compound  case  functional  remark  defect-induced O 1s XPS binding energy shift in the initial-state approximation, averaged over 2 atoms located 3.2 Å from the center of the defect [eV]  initial-state ΔBE(O 1s) due to the defect (single atom, lower ΔBE of 2 site types 3.3 Å from defect center) [eV]  mean defect-induced chemical shift of the oxygen 1s binding energy (initial state, 2 atoms, higher-valued of 2 environments at 3.3 Å from the defect centre) [eV]  change in initial-state O 1s binding energy caused by the defect at one atom 3.7 Å from its centre [eV]  change in initial-state Si 2p binding energy caused by the defect at one atom 3.8 Å from its centre [eV]  change in initial-state O 1s binding energy caused by the defect at one atom 3.9 Å from its centre [eV]
SiO2/Si(111) stack  Si dangling bond (backed by three O) (charge +1; 4.5 Å into the amorphous SiO2 from the interface; nearest its centre are Si at 0.0 Å, O at 1.6 Å and O at 1.6 Å) in a stack  PBEsol on HSE06 geometries  atoms' shifts narrowly missed their lab check; one small model of the interface  0.96  0.59  1.06  0.88  0.84  0.72